| formula | space group | case | functional | result |
|---|---|---|---|---|
| WMoGe4 | No. 65 | - | PBEsol | density of states within about 0.2 eV of the Fermi level 0.263 states/eV per atom; Drude plasma energy (mean over directions) 2.708 eV; resistivity times mean free path, ρλ (mean over directions) 32.11 10⁻¹⁶ Ω m² |
| Sr2GaGe | No. 38 | - | HSE06 | density of states within about 0.2 eV of the Fermi level 0.276 states/eV per atom; mean Fermi velocity 4.685 10⁵ m/s |
| TaV3Ga2C2 | No. 156 | - | HISS | density of states within about 0.2 eV of the Fermi level 0.395 states/eV per atom |
| AsP | P-3m1 | - | LDA (VWN) | density of states within about 0.2 eV of the Fermi level 0.156 states/eV per atom; mean Fermi velocity 5.484 10⁵ m/s |
| Pt3Ge | No. 221 | cell parameters taken from Ni3Ge | r2SCAN | density of states within about 0.2 eV of the Fermi level 0.256 states/eV per atom; mean Fermi velocity 5.089 10⁵ m/s |
| Si3C | No. 156 | under an applied pressure of 20 GPa | GAM | density of states within about 0.2 eV of the Fermi level 0.266 states/eV per atom; mean Fermi velocity 9.627 10⁵ m/s; Drude plasma energy (mean over directions) 8.679 eV; Drude plasma energy (in the basal plane) 9.073 eV; Drude plasma energy (along c) 7.833 eV; resistivity times mean free path, ρλ (mean over directions) 7.479 10⁻¹⁶ Ω m² |
| Mg4Rh3Ir | No. 166 | - | HSEsol | density of states within about 0.2 eV of the Fermi level 0.368 states/eV per atom |
| LaCoNiAs2 | No. 119 | -1% strain applied along the [001] axis | PBEsol | density of states within about 0.2 eV of the Fermi level 0.880 states/eV per atom; spin polarisation near the Fermi level -41.01 %; largest spin moment on one atom 0.476 μB; energy relative to the unstrained cell 0.184 meV/atom; uniaxial stress, positive in tension -0.730 GPa |